Calculated properties

rev-vdW-DF2 gives SiH$_4$ adsorbed on Si-terminated TaSi$_2$(10$\bar{1}$2) with 11.8 × 10¹⁴ atoms/cm² of predeposited Si (lateral cell area: 1.53 nm²) (remark: this method missed its lab check on clean surfaces) an adsorption energy, with more negative values meaning stronger binding of -0.32 eV.